At the r²SCAN+D3(BJ)-ATM level, a (010) slab of Sc2TaNbO8 (Cmmm) (t_film = 6.9 Å) shows a calculated band gap of 3.51 eV.
At the PW91 level, CsKAgSbCl6 (F-43m) shows a calculated band gap of 1.32 eV.